Calculated properties

crystal, space group, case, method, surface energy σ [J m-2]
YZnAsO(102) surface, No. 129, terminated by ZnO over As, DFT-r2SCAN, 0.8
magnesium silicon phosphide(010) surface, No. 33, terminated by P over MgSi, DFT-r2SCAN, 0.8
Y2SiO4(CO3), No. 2, "(100) slab, terminated by O over 2 O", DFT-r2SCAN, 0.9
rock-salt SrS, Fm-3m, "(210) surface, ending in half a plane of SrS over SrS", r²SCAN+rVV10, 0.9